Relaxed structures from a DFT study of these cases:
- Si on Ga's site with added H near the interface of Si3N4 on the polar faces of GaN
- Si on Ga's site near the interface of Si3N4 on the polar faces of GaN

They can include metastable forms and reference structures, such as a clean host or a free molecule. Learned potentials proposed many of the starting structures, and made any amorphous part.

A periodic cell (Ga74H22N146Si51, charge +2), relaxed in HSE06:
293
Lattice="11.4786 0 0 -0.4415 11.4701 0 -0.2932 -0.2245 23.9293" pbc="T T T"
H 7.25 10.291 0.03
N 10.158 1.218 0.451
N 0.025 6.613 0.534
N 9.179 4.389 0.683
N 6.99 1.952 0.832
N 3.834 2.7 0.838
N 0.758 3.551 0.833
N 6.122 4.969 0.759
N 2.158 8.847 0.844
N 10.534 9.626 0.785
N 4.299 11.076 0.779
N 1.679 0.417 0.889
N 3.048 5.764 0.9
N 8.29 7.341 0.921
N 5.257 8.069 0.902
N 7.416 10.39 1.02
Ga 8.739 2.481 1.237
Ga 10.124 7.822 1.297
Ga 9.228 10.96 1.31
Ga 6.522 0.255 1.441
Ga 3.376 0.889 1.449
Ga 0.396 1.671 1.354
Ga 5.682 3.161 1.395
Ga 10.946 4.858 1.396
Ga 7.836 5.541 1.437
Ga 4.75 6.249 1.403
Ga 1.772 7.018 1.351
Ga 0.831 10.166 1.394
Ga 2.575 4.064 1.455
Ga 3.91 9.329 1.489
Ga 6.99 8.604 1.553
N 0.347 1.724 3.348
N 8.797 2.475 3.274
N 10.961 4.812 3.331
N 10.096 7.821 3.277
N 9.222 10.906 3.317
N 6.53 0.171 3.406
N 3.468 0.927 3.414
N 5.646 3.243 3.367
N 2.563 3.983 3.406
N 7.869 5.526 3.372
N 4.809 6.303 3.385
N 1.682 7.078 3.359
N 3.902 9.347 3.418
N 0.795 10.098 3.39
N 7.001 8.593 3.471
Ga 7.005 1.976 3.937
Ga 10.515 9.6 3.945
Ga 1.673 0.433 3.976
Ga 10.09 1.21 3.99
Ga 3.894 2.717 4.016
Ga 0.799 3.49 3.982
Ga 9.205 4.239 3.955
Ga 6.09 5.01 4
Ga 3.017 5.788 3.956
Ga -0.063 6.58 3.954
Ga 8.347 7.308 3.953
Ga 5.222 8.065 4.046
Ga 2.119 8.847 4.018
Ga 7.452 10.412 4.001
Ga 4.341 11.141 4.051
N 7.002 1.967 5.922
N 0.797 3.505 5.948
N 9.209 4.241 5.917
N 6.112 5.029 5.949
N 2.992 5.801 5.938
N -0.169 6.632 5.946
N 8.456 7.337 5.938
N 1.66 0.411 5.974
N 10.099 1.16 5.972
N 3.891 2.728 5.973
N 5.245 8.078 5.99
N 2.123 8.865 5.981
N 10.48 9.434 5.996
N 7.468 10.395 5.969
N 4.345 11.14 6.001
Si 10.075 7.77 6.447
Ga 7.881 5.507 6.541
Ga 6.56 0.195 6.598
Ga 3.444 0.945 6.604
Ga 0.377 1.716 6.62
Ga 8.755 2.454 6.565
Ga 5.668 3.227 6.576
Ga 2.572 4.012 6.59
Ga 10.956 4.753 6.574
Ga 4.771 6.287 6.588
Ga 1.704 7.086 6.582
Ga 7.011 8.621 6.567
Ga 3.902 9.358 6.612
Ga 0.794 10.108 6.635
Ga 9.219 10.857 6.63
N 10.047 7.673 8.236
H 10.257 8.643 8.429
N 8.743 2.505 8.52
N 5.668 3.232 8.528
N 2.577 4.02 8.549
N 10.988 4.768 8.52
N 7.862 5.543 8.472
N 4.784 6.288 8.534
N 1.708 7.095 8.52
N 7.005 8.63 8.508
N 6.568 0.181 8.563
N 3.48 0.972 8.561
N 0.392 1.723 8.6
N 3.884 9.354 8.551
N 0.806 10.157 8.626
N 9.243 10.904 8.61
Ga 9.195 4.299 9.121
Ga -0.022 6.54 9.112
Ga 8.267 7.311 9.093
Ga 5.226 8.079 9.138
Ga 10.064 1.301 9.199
Ga 6.981 1.976 9.19
Ga 3.909 2.763 9.213
Ga 0.844 3.513 9.243
Ga 6.111 5.005 9.152
Ga 3.017 5.798 9.196
Ga 7.449 10.394 9.227
Ga 4.337 11.134 9.182
Ga 1.778 0.502 9.282
Ga 2.139 8.856 9.251
Ga 10.688 10.216 9.627
N 9.203 4.352 11.036
N -0.072 6.669 11.014
N 8.373 7.401 10.989
N 10.061 1.248 11.137
N 6.149 4.994 11.097
N 3.002 5.816 11.136
N 5.256 8.049 11.068
N 4.284 11.096 11.113
N 6.995 1.971 11.15
N 3.902 2.77 11.163
N 0.829 3.546 11.229
N 2.149 8.849 11.194
N 7.44 10.406 11.184
N 1.72 0.436 11.251
N 10.568 9.818 11.463
Ga 10.96 4.886 11.649
Ga 6.471 0.172 11.732
Ga 8.768 2.584 11.702
Ga 7.879 5.636 11.709
Ga 4.8 6.254 11.711
Ga 10.096 7.916 11.739
Ga 7.005 8.589 11.706
Ga 5.67 3.228 11.786
Ga 1.675 7.064 11.817
Ga 3.949 9.283 11.763
Ga 3.501 0.979 11.866
Ga 0.357 1.73 11.852
Ga 2.611 4.064 11.93
Ga 9.078 11.061 11.998
Ga 0.999 10.133 12.109
H 3.696 1.104 13.442
H 0.223 1.501 13.387
N 8.956 2.956 13.545
N 6.118 0.039 13.562
N 10.809 5.207 13.572
N 8.099 5.779 13.612
N 5.024 6.093 13.598
N 9.998 7.819 13.62
N 6.99 8.267 13.581
N 1.396 7.146 13.728
N 4.067 8.677 13.739
N 2.954 4.284 13.797
N 5.583 3.134 13.871
N 9.036 0.006 13.963
H -0.004 4.54 13.999
N 1.592 9.825 13.984
H 6.55 3.392 14.092
Si 9.168 4.579 14.073
H 4.273 9.604 14.138
Si 8.404 7.416 14.154
Si 5.502 7.6 14.197
Si -0.216 6.84 14.27
Si 4.555 4.647 14.367
H 0.464 2.652 14.469
Si 2.396 8.332 14.493
H 9.333 10.989 14.53
Si 5.622 1.355 14.613
Si 6.961 11.196 14.644
Si 8.847 1.744 14.736
N 0.56 3.411 15.144
N 7.274 1.39 15.305
Si 2.183 3.914 15.273
Si 0.906 10.603 15.277
N 1.528 0.808 15.515
N 9.218 4.327 15.734
N 10.679 10.65 15.679
N 3.378 2.744 15.841
N 4.668 0.471 15.906
N 10.119 1.844 15.909
N 5.698 7.649 15.901
N 8.471 7.856 15.852
N 6.591 10.175 15.928
N -0.39 6.784 16.009
N 4.704 4.833 16.092
Si 10.629 3.467 16.172
N 2.811 8.037 16.169
Si -0.09 0.806 16.296
Si 3.03 1.184 16.283
H 9.037 5.099 16.36
N 1.951 5.258 16.399
Si 7.041 8.587 16.443
Si 9.805 7.577 16.902
Si 4.383 7.925 16.904
N 1.288 10.018 16.901
Si 5.274 10.865 16.929
Si 4.537 3.341 16.991
H 6.425 2.06 17.086
Si 3.443 5.393 17.209
Si 0.495 5.75 17.157
Si -0.366 10.192 17.304
N 4.246 9.574 17.519
N 11.075 4.214 17.613
Si 2.514 9.158 17.606
N 5.686 2.353 17.727
H 6.812 6.041 17.842
N 2.595 1.356 17.924
N 10.299 8.908 17.937
N -0.14 0.309 18.007
N 9.402 6.422 18.087
N 4.066 6.697 18.102
N 6.842 0.115 18.178
N 3.496 4.001 18.204
N 7.083 8.764 18.153
H 2.056 0.611 18.338
N 0.603 6.747 18.584
H 8.727 2.143 18.72
Si 7.931 5.984 18.798
Si 2.68 2.723 18.943
Si 7.367 10.357 18.882
N 9.657 2.205 19.119
Si 10.066 3.885 19.053
Si 5.896 1.271 19.16
N 8.36 4.421 19.343
N 2.115 8.838 19.334
Si 10.365 0.678 19.421
Si 10.569 6.507 19.375
N 8.978 10.667 19.497
Si 10.107 9.29 19.64
Si 6.503 8.116 19.717
Si 4.278 6.27 19.826
Si 1.605 7.258 19.935
N 4.981 -0.083 19.958
N 1.31 3.021 19.972
N 3.83 2.276 20.114
N 10.938 4.973 20.076
N 5.428 4.894 20.184
N 7.498 6.85 20.247
N 2.565 5.853 20.268
N 9.894 7.765 20.318
N 4.897 7.917 20.27
N 6.642 9.743 20.319
N 6.404 2.47 20.37
Si 7.111 4.039 20.436
N 2.143 0.309 20.5
Si 1.134 4.65 20.61
N -0.025 9.879 20.586
Si 1.72 10.053 20.575
Si 3.776 0.717 20.799
Si 4.9 3.352 20.759
Si 4.784 9.725 20.802
Si 1.135 1.589 21.05
N 10.993 0.924 21.138
H -0.381 10.692 21.101
N 0.695 7.351 21.547
Si 8.689 7.362 21.467
H 0.149 8.21 21.497
N 3.14 9.874 21.671
Si 7.262 10.076 21.916
N 8.372 0.263 22.153
N 7.36 4.294 22.177
N 0.777 4.814 22.322
N 8.197 8.725 22.333
H 7.562 0.819 22.447
N 4.513 3.619 22.416
N 9.543 6.013 22.361
N 5.532 10.132 22.407
N 4.073 0.923 22.477
Si 9.807 1.243 22.493
N 1.673 2.283 22.542
N 10.118 3.017 22.527
H 5.482 6.112 22.569
Si -0.17 6.217 22.625
Si 8.967 4.382 22.83
Si 5.78 4.711 22.93
Si 3.424 2.39 23.04
Si 0.378 3.336 23.034
Si 4.052 10.812 22.951
H 10.18 9.403 23.695
H 7.932 7.28 23.841
H 5.005 7.903 23.813
H 1.917 8.632 23.753

A periodic cell (Ga74H22N146Si51, charge +1, net moment 1 μB), relaxed in HSE06:
293
Lattice="11.4786 0 0 -0.4415 11.4701 0 -0.2932 -0.2245 23.9293" pbc="T T T"
H 7.258 10.299 0.025
N 10.159 1.218 0.449
N 0.026 6.613 0.53
N 9.179 4.388 0.679
N 6.99 1.95 0.823
N 3.834 2.699 0.835
N 0.76 3.55 0.829
N 6.123 4.967 0.757
N 2.158 8.848 0.841
N 10.535 9.626 0.782
N 4.3 11.076 0.777
N 1.68 0.414 0.878
N 3.05 5.762 0.887
N 8.29 7.341 0.916
N 5.255 8.068 0.896
N 7.418 10.392 1.016
Ga 8.738 2.479 1.242
Ga 1.776 7.017 1.349
Ga 10.124 7.824 1.3
Ga 9.231 10.958 1.319
Ga 6.523 0.255 1.445
Ga 0.398 1.669 1.356
Ga 5.684 3.159 1.399
Ga 10.947 4.856 1.395
Ga 7.837 5.54 1.437
Ga 4.749 6.248 1.405
Ga 0.831 10.166 1.4
Ga 3.374 0.888 1.451
Ga 2.577 4.065 1.456
Ga 6.989 8.605 1.548
Ga 3.91 9.328 1.491
N 0.349 1.722 3.341
N 8.798 2.473 3.271
N 10.962 4.808 3.324
N 1.686 7.077 3.349
N 10.096 7.82 3.271
N 9.224 10.903 3.317
N 6.53 0.171 3.404
N 3.467 0.925 3.411
N 5.647 3.24 3.366
N 2.564 3.983 3.403
N 7.868 5.522 3.366
N 4.809 6.302 3.381
N 3.901 9.347 3.416
N 0.793 10.097 3.389
N 6.998 8.594 3.461
Ga 7.007 1.974 3.947
Ga -0.06 6.577 3.949
Ga 8.343 7.306 3.948
Ga 1.673 0.43 3.986
Ga 10.092 1.208 3.996
Ga 3.894 2.715 4.021
Ga 0.8 3.487 3.986
Ga 9.206 4.237 3.96
Ga 6.09 5.008 4.003
Ga 3.017 5.788 3.962
Ga 5.222 8.065 4.049
Ga 2.117 8.847 4.023
Ga 10.515 9.595 3.964
Ga 7.453 10.41 4.007
Ga 4.341 11.14 4.057
N 7.004 1.964 5.924
N 0.799 3.501 5.945
N 9.21 4.239 5.916
N 6.109 5.026 5.946
N 2.992 5.8 5.937
N -0.161 6.622 5.919
N 8.445 7.331 5.913
N 1.66 0.411 5.969
N 10.102 1.16 5.965
N 3.89 2.726 5.973
N 5.245 8.077 5.988
N 2.123 8.864 5.977
N 10.478 9.422 6.003
N 7.468 10.393 5.964
N 4.343 11.14 6.002
Si 10.071 7.749 6.445
Ga 7.881 5.506 6.546
Ga 6.561 0.19 6.607
Ga 3.438 0.943 6.619
Ga 0.378 1.712 6.632
Ga 8.761 2.449 6.579
Ga 5.668 3.224 6.583
Ga 2.571 4.011 6.596
Ga 10.959 4.752 6.58
Ga 4.771 6.287 6.592
Ga 1.698 7.086 6.583
Ga 7.016 8.618 6.568
Ga 3.899 9.357 6.618
Ga 0.796 10.109 6.662
Ga 9.219 10.857 6.653
N 10.008 7.502 8.176
N 8.748 2.502 8.526
N 5.665 3.224 8.53
N 10.996 4.733 8.522
N 7.839 5.518 8.474
N 4.782 6.289 8.536
N 1.698 7.096 8.519
N 7.012 8.625 8.506
N 6.564 0.177 8.566
N 3.474 0.976 8.57
N 0.4 1.725 8.603
N 2.58 4.024 8.552
H 10.226 8.419 8.632
N 3.886 9.351 8.555
N 0.838 10.193 8.621
N 9.232 10.952 8.601
Ga 9.194 4.292 9.121
Ga -0.031 6.514 9.11
Ga 8.264 7.286 9.092
Ga 5.232 8.083 9.138
Ga 10.081 1.278 9.209
Ga 6.989 1.972 9.189
Ga 3.906 2.759 9.215
Ga 0.848 3.5 9.247
Ga 6.102 4.996 9.155
Ga 3.012 5.806 9.196
Ga 2.12 8.871 9.247
Ga 7.474 10.398 9.221
Ga 4.332 11.137 9.182
Ga 1.755 0.484 9.298
Ga 10.625 9.966 9.579
N 9.201 4.362 11.038
N -0.073 6.671 11.014
N 8.373 7.402 10.991
N 10.064 1.278 11.146
N 6.149 5.002 11.1
N 3.003 5.829 11.137
N 5.26 8.058 11.069
N 4.291 11.103 11.116
N 6.996 1.977 11.153
N 3.907 2.785 11.167
N 0.833 3.556 11.234
N 2.144 8.865 11.197
N 7.455 10.416 11.184
N 1.745 0.465 11.274
N 10.589 9.882 11.546
Ga 10.959 4.895 11.647
Ga 6.484 0.171 11.725
Ga 8.771 2.593 11.702
Ga 7.883 5.646 11.709
Ga 4.802 6.264 11.706
Ga 10.109 7.972 11.712
Ga 7.015 8.601 11.699
Ga 5.676 3.237 11.783
Ga 1.669 7.08 11.809
Ga 3.945 9.29 11.754
Ga 3.517 0.994 11.865
Ga 0.361 1.737 11.856
Ga 2.609 4.076 11.925
Ga 9.109 11.08 11.992
Ga 0.985 10.162 12.111
H 0.216 1.532 13.395
H 3.776 1.141 13.45
N 6.117 0.031 13.557
N 8.943 2.965 13.552
N 10.805 5.208 13.575
N 8.091 5.782 13.618
N 5.021 6.099 13.598
N 9.997 7.814 13.61
N 6.991 8.273 13.58
N 1.396 7.153 13.729
N 4.07 8.677 13.739
N 2.953 4.287 13.799
N 5.581 3.143 13.869
N 9.026 0.026 13.974
H -0.008 4.542 13.996
N 1.612 9.836 13.996
H 6.549 3.395 14.095
Si 9.162 4.585 14.075
Si 8.408 7.421 14.144
H 4.275 9.608 14.131
Si 5.505 7.605 14.191
Si -0.219 6.846 14.259
Si 4.556 4.651 14.362
H 0.459 2.661 14.463
Si 2.398 8.338 14.49
H 9.325 11.002 14.525
Si 5.598 1.351 14.589
Si 6.956 11.206 14.644
Si 8.833 1.748 14.736
N 0.559 3.41 15.15
N 7.253 1.397 15.302
Si 2.182 3.916 15.271
Si 0.909 10.605 15.279
N 1.524 0.812 15.518
N 9.217 4.335 15.738
N 10.682 10.65 15.683
N 3.374 2.745 15.842
N 8.473 7.862 15.849
N 4.659 0.468 15.905
N 10.109 1.848 15.915
N 5.7 7.651 15.9
N 6.589 10.179 15.928
N -0.389 6.789 16.007
N 4.704 4.833 16.091
Si 10.625 3.47 16.17
N 2.812 8.038 16.173
Si -0.096 0.809 16.291
Si 3.027 1.185 16.283
H 9.047 5.113 16.36
N 1.952 5.258 16.401
Si 7.042 8.591 16.436
Si 9.807 7.583 16.895
Si 4.385 7.926 16.901
N 1.292 10.027 16.909
Si 5.271 10.867 16.922
Si 4.536 3.341 16.986
H 6.414 2.051 17.071
Si 3.445 5.394 17.206
Si 0.494 5.754 17.151
Si -0.363 10.198 17.306
N 4.249 9.575 17.523
N 11.073 4.217 17.613
Si 2.517 9.159 17.603
N 5.685 2.351 17.722
H 6.812 6.046 17.838
N 2.594 1.357 17.926
N 10.302 8.911 17.937
N -0.143 0.315 18.008
N 9.401 6.43 18.084
N 4.069 6.697 18.102
N 7.085 8.766 18.149
N 6.844 0.117 18.176
N 3.499 4.003 18.204
H 2.05 0.614 18.336
N 0.604 6.748 18.584
H 8.736 2.144 18.695
Si 7.931 5.988 18.793
Si 2.679 2.726 18.94
Si 7.368 10.358 18.878
Si 10.066 3.888 19.049
N 9.654 2.208 19.123
Si 5.9 1.272 19.153
N 8.359 4.425 19.338
N 2.116 8.838 19.335
Si 10.364 0.681 19.42
Si 10.569 6.51 19.371
N 8.978 10.669 19.498
Si 10.108 9.292 19.638
Si 6.503 8.119 19.712
Si 4.278 6.272 19.822
Si 1.605 7.259 19.934
N 4.981 -0.078 19.955
N 1.306 3.023 19.968
N 3.822 2.282 20.119
N 10.935 4.976 20.075
N 5.427 4.897 20.182
N 7.497 6.853 20.244
N 2.565 5.854 20.267
N 9.895 7.768 20.317
N 4.897 7.919 20.269
N 6.641 9.745 20.315
N 6.401 2.474 20.364
Si 7.11 4.042 20.432
N 2.143 0.31 20.5
Si 1.131 4.651 20.607
N -0.024 9.88 20.586
Si 1.721 10.054 20.573
Si 3.776 0.721 20.797
Si 4.899 3.354 20.757
Si 4.784 9.729 20.799
Si 1.135 1.591 21.047
N 10.993 0.926 21.137
H -0.38 10.694 21.1
N 0.695 7.352 21.547
Si 8.689 7.363 21.464
H 0.149 8.211 21.497
N 3.141 9.876 21.669
Si 7.262 10.078 21.913
N 8.372 0.264 22.152
N 7.361 4.293 22.173
N 0.775 4.815 22.318
N 8.196 8.727 22.327
N 4.514 3.62 22.414
N 9.542 6.013 22.358
N 5.533 10.135 22.402
H 7.566 0.814 22.464
N 4.074 0.925 22.475
Si 9.809 1.243 22.496
N 1.675 2.285 22.538
N 10.12 3.018 22.525
H 5.485 6.109 22.567
Si -0.17 6.218 22.626
Si 8.967 4.382 22.829
Si 5.782 4.709 22.931
Si 3.425 2.391 23.04
Si 0.379 3.337 23.033
Si 4.053 10.814 22.951
H 10.182 9.407 23.692
H 7.933 7.277 23.836
H 5 7.901 23.808
H 1.917 8.636 23.75

A periodic cell (Ga74H22N146Si51), relaxed in HSE06:
293
Lattice="11.4786 0 0 -0.4415 11.4701 0 -0.2932 -0.2245 23.9293" pbc="T T T"
H 7.235 10.259 0.03
N 10.164 1.233 0.442
N 0.037 6.626 0.53
N 9.184 4.407 0.687
N 6.996 1.964 0.818
N 3.843 2.712 0.84
N 0.768 3.564 0.832
N 6.14 4.98 0.772
N 2.174 8.855 0.84
N 10.543 9.639 0.776
N 4.307 11.088 0.774
N 1.69 0.43 0.858
N 3.064 5.775 0.884
N 8.307 7.355 0.923
N 5.283 8.074 0.914
N 7.417 10.39 1.013
Ga 8.742 2.499 1.252
Ga 10.138 7.838 1.32
Ga 9.23 10.971 1.306
Ga 6.534 0.266 1.446
Ga 0.408 1.678 1.36
Ga 5.695 3.172 1.415
Ga 10.955 4.87 1.409
Ga 4.759 6.259 1.427
Ga 1.785 7.026 1.365
Ga 0.844 10.181 1.394
Ga 3.378 0.899 1.458
Ga 2.588 4.083 1.469
Ga 7.853 5.567 1.474
Ga 3.931 9.335 1.489
Ga 7.016 8.604 1.593
N 0.359 1.738 3.339
N 8.799 2.505 3.27
N 10.97 4.824 3.329
N 10.118 7.844 3.275
N 9.217 10.942 3.285
N 6.536 0.194 3.4
N 3.474 0.945 3.41
N 5.659 3.267 3.377
N 2.573 4.001 3.412
N 7.891 5.569 3.404
N 4.819 6.316 3.397
N 1.688 7.083 3.353
N 3.931 9.361 3.405
N 0.81 10.115 3.368
N 7.035 8.599 3.499
Ga 10.514 9.636 3.946
Ga 1.68 0.44 3.998
Ga 10.094 1.235 3.987
Ga 7.013 1.995 3.957
Ga 3.903 2.733 4.034
Ga 0.806 3.505 3.997
Ga 9.214 4.263 3.982
Ga 6.113 5.037 4.031
Ga 3.023 5.808 3.993
Ga -0.064 6.597 3.99
Ga 2.139 8.859 4.006
Ga 7.458 10.431 4.011
Ga 8.411 7.346 4.064
Ga 5.247 8.08 4.068
Ga 4.347 11.156 4.057
N 7.003 1.988 5.929
N 9.207 4.258 5.932
N -0.166 6.591 5.939
N 2.19 8.878 5.931
N 10.437 9.576 5.904
N 1.668 0.419 5.97
N 10.092 1.21 5.953
N 3.9 2.744 5.984
N 0.804 3.51 5.954
N 6.145 5.06 5.972
N 3.002 5.821 5.957
N 8.569 7.404 6.039
N 5.284 8.088 6.001
N 7.439 10.422 5.961
N 4.344 11.164 5.999
Ga 6.55 0.214 6.602
Ga 3.43 0.953 6.621
Ga 0.381 1.717 6.623
Ga 8.757 2.481 6.585
Ga 5.68 3.255 6.59
Ga 2.574 4.032 6.601
Ga 10.96 4.774 6.582
Ga 7.933 5.584 6.572
Ga 4.78 6.305 6.602
Ga 1.667 7.128 6.605
Ga 7.072 8.622 6.586
Ga 3.928 9.367 6.603
Ga 0.792 10.064 6.635
Ga 9.193 10.905 6.601
Si 10.322 7.937 6.673
H 0.262 8.351 7.251
N 8.755 2.49 8.537
N 5.663 3.233 8.541
N 10.984 4.793 8.534
N 7.869 5.552 8.504
N 4.785 6.283 8.549
N 10.032 7.876 8.469
N 6.982 8.628 8.525
N 3.885 9.353 8.546
N 6.542 0.192 8.564
N 3.442 0.964 8.578
N 0.383 1.732 8.596
N 2.575 4.012 8.559
N 1.726 7.065 8.555
N 0.813 10.172 8.62
N 9.209 10.9 8.563
Ga 9.2 4.294 9.127
Ga -0.061 6.603 9.123
Ga 8.296 7.34 9.116
Ga 5.221 8.079 9.138
Ga 10.084 1.222 9.19
Ga 6.988 1.976 9.188
Ga 3.894 2.745 9.213
Ga 0.829 3.517 9.235
Ga 6.12 5.009 9.155
Ga 3.015 5.788 9.206
Ga 2.123 8.855 9.216
Ga 7.436 10.395 9.19
Ga 4.311 11.136 9.176
Ga 1.703 0.453 9.292
Ga 10.543 9.673 9.271
N -0.076 6.64 11.042
N 8.337 7.373 11.03
N 10.059 1.238 11.131
N 9.194 4.335 11.05
N 6.137 4.979 11.108
N 5.24 8.041 11.077
N 4.274 11.087 11.114
N 6.988 1.958 11.156
N 3.892 2.754 11.171
N 0.823 3.532 11.233
N 3.002 5.798 11.152
N 2.141 8.83 11.176
N 7.423 10.39 11.158
N 1.713 0.432 11.275
N 10.544 9.732 11.303
Ga 10.955 4.869 11.645
Ga 6.471 0.154 11.716
Ga 8.77 2.559 11.696
Ga 7.866 5.617 11.713
Ga 4.794 6.246 11.709
Ga 10.079 7.893 11.733
Ga 6.991 8.581 11.703
Ga 3.925 9.275 11.747
Ga 0.346 1.716 11.848
Ga 5.662 3.214 11.775
Ga 1.667 7.051 11.808
Ga 3.489 0.961 11.864
Ga 2.601 4.05 11.924
Ga 9.122 10.997 11.858
Ga 0.925 10.103 11.999
H 3.761 1.116 13.449
H 0.193 1.53 13.391
N 8.945 2.946 13.547
N 6.106 0.004 13.55
N 10.795 5.196 13.58
N 8.083 5.767 13.628
N 5.015 6.087 13.604
N 9.988 7.811 13.628
N 6.977 8.268 13.593
N 1.39 7.128 13.733
N 4.052 8.668 13.741
N 2.947 4.27 13.802
N 9.024 -0.005 13.936
N 5.574 3.124 13.872
H -0.016 4.533 14.001
N 1.56 9.809 13.957
H 6.543 3.376 14.091
Si 9.154 4.567 14.074
Si 8.394 7.407 14.149
H 4.26 9.601 14.125
Si 5.49 7.597 14.193
Si -0.226 6.832 14.261
Si 4.55 4.637 14.36
H 0.452 2.656 14.461
Si 2.376 8.332 14.477
H 9.321 10.972 14.486
Si 5.602 1.331 14.58
Si 6.959 11.178 14.622
Si 8.839 1.713 14.712
N 0.554 3.398 15.156
N 7.259 1.371 15.283
Si 2.176 3.906 15.273
Si 0.897 10.594 15.253
N 1.524 0.8 15.509
N 9.207 4.322 15.74
N 10.674 10.646 15.676
N 3.366 2.738 15.849
N 4.659 0.462 15.903
N 10.104 1.834 15.906
N 5.69 7.643 15.904
N 8.463 7.849 15.856
N 6.588 10.171 15.926
N -0.395 6.781 16.011
N 4.7 4.826 16.091
Si 10.615 3.458 16.17
N 2.802 8.037 16.168
Si -0.097 0.802 16.28
Si 3.023 1.175 16.28
H 9.044 5.107 16.353
N 1.947 5.25 16.404
Si 7.034 8.583 16.437
Si 9.802 7.578 16.896
Si 4.374 7.925 16.898
N 1.287 10.023 16.892
Si 5.272 10.863 16.916
Si 4.531 3.335 16.984
H 6.409 2.043 17.064
Si 3.442 5.389 17.205
Si 0.49 5.747 17.152
Si -0.364 10.195 17.296
N 4.244 9.574 17.519
N 11.066 4.211 17.611
Si 2.51 9.16 17.595
N 5.685 2.348 17.718
H 6.81 6.048 17.845
N 2.593 1.352 17.927
N 10.3 8.911 17.933
N -0.143 0.311 18.001
N 9.4 6.428 18.09
N 4.061 6.695 18.099
N 6.843 0.116 18.173
N 3.499 3.999 18.205
N 7.083 8.765 18.151
H 2.048 0.611 18.339
N 0.602 6.746 18.583
H 8.74 2.142 18.682
Si 7.93 5.989 18.799
Si 2.678 2.724 18.941
Si 7.368 10.358 18.875
Si 10.064 3.888 19.05
N 9.653 2.207 19.119
Si 5.902 1.274 19.152
N 8.358 4.425 19.342
N 2.111 8.843 19.329
Si 10.368 0.683 19.418
Si 10.569 6.511 19.374
N 8.978 10.671 19.495
Si 10.108 9.295 19.634
Si 6.503 8.122 19.716
Si 4.277 6.274 19.821
Si 1.604 7.262 19.931
N 4.981 -0.071 19.953
N 1.306 3.027 19.966
N 3.822 2.288 20.121
N 10.935 4.976 20.074
N 5.428 4.901 20.179
N 7.499 6.858 20.248
N 2.565 5.858 20.265
N 9.897 7.772 20.315
N 4.897 7.922 20.266
N 6.642 9.751 20.314
N 6.401 2.478 20.363
Si 7.112 4.045 20.439
N 2.143 0.316 20.503
Si 1.13 4.654 20.608
N -0.024 9.888 20.581
Si 1.722 10.06 20.571
Si 3.776 0.727 20.801
Si 4.9 3.361 20.76
Si 4.785 9.737 20.798
N 10.994 0.934 21.137
Si 1.135 1.598 21.052
H -0.381 10.7 21.098
N 0.697 7.358 21.542
Si 8.693 7.371 21.467
H 0.151 8.217 21.493
N 3.143 9.885 21.664
Si 7.264 10.09 21.913
N 8.374 0.276 22.152
N 7.366 4.299 22.177
N 0.778 4.824 22.317
N 8.2 8.739 22.32
N 4.524 3.627 22.419
N 9.547 6.023 22.359
N 5.533 10.144 22.398
H 7.571 0.819 22.487
N 4.077 0.933 22.475
Si 9.811 1.256 22.503
N 1.68 2.298 22.537
N 10.124 3.031 22.526
H 5.49 6.111 22.572
Si -0.164 6.229 22.636
Si 8.971 4.394 22.84
Si 5.791 4.715 22.949
Si 3.431 2.4 23.048
Si 0.384 3.348 23.04
Si 4.056 10.824 22.954
H 1.934 8.633 23.75
H 10.189 9.409 23.687
H 7.94 7.287 23.845
H 5.047 7.9 23.826
